First-principles data

Compound, Symmetry, Case, experimental value, Functional, Remark, Result
TaNbN₂, "Pmm2, No. 25", under -1% of biaxial strain in the (010) plane ({11-20} on the underlying hexagonal axes), -, GGA-PBE, -, lattice parameter a 2.862 angstrom; lattice constant b 2.974 angstrom; cell parameter along the c axis 5.069 angstrom
selenium, "C2, No. 5", -, "Se (P3121): Debye temperature 151.7 K (0 to 4.5 K, calorimetric); Se (amorphous): shear modulus 3.7 GPa, Young's modulus 10 GPa, Poisson's ratio 0.33, longitudinal speed of sound 1.83 km/s, transverse speed of sound 0.96 km/s (290 K)", vdW-DF-cx, -, G_H 23.83 GPa; Young's modulus (Voigt–Reuss–Hill average) 59.41 GPa; VRH Poisson's ratio 0.246; polycrystalline P-wave velocity 3.619 km/s; polycrystalline transverse sound velocity 2.100 km/s; Debye temperature from elastic constants 239.6 K
NaLiTaNbS₆, "R3, No. 146", -, -, AM05, -, enthalpy of mixing ΔH_mix from the R3 end members Li₂TaNbS₆ and Na₂TaNbS₆ 9.317 meV atom⁻¹
Sn₅GeC₆, "P31m, No. 157", -, -, GGA-PBEsol, -, formation enthalpy 0.70 eV/atom
TiSi, Cmmm, "neutral Si-on-Ti antisite, 32-atom cell", -, GGA-PBE, -, DOS near E_F (about ±0.4 eV) 0.624 states/eV per atom
ZnInAlS4, R3m, -, -, GGA-PBE, -, atomic volume 20.9 Å³/atom
α-quartz beryllium fluoride(0001) slab, -, 7.0 Å film, -, GGA-PBE, doubtful: it includes the strain energy of another functional's geometry, surface energy σ 1.14 J m-2
orthorhombic PtSi, Pnma, "Au substituting for Pt, 1 in 16", -, GGA-PBEsol, -, substitution energy 1.82 eV
P-gold(I) bromide, -, "two-dimensional crystal, 2 layers", -, PET-OMAD-S+D3(BJ) (machine-learned potential), -, cleaving energy 0.49 J m-2
NbWSi₄, "P-1, No. 2", -, -, LAK, -, DOS near E_F (about ±0.4 eV) 0.235 states/eV per atom
Sn₃GeSSe₇, "Pm, No. 6", "two-dimensional crystal, 1 layer", -, PBE+D3(BJ), -, average nearest-neighbour interatomic distance 2.629 angstrom; thickness t measured between outermost atomic centres 3.334 angstrom; lattice parameter a 3.755 angstrom; lattice constant b 12.97 angstrom
cubic barium chloride(111) slab, -, 12.8 Å film, -, GGA-PBEsol, -, ionization energy 7.13 eV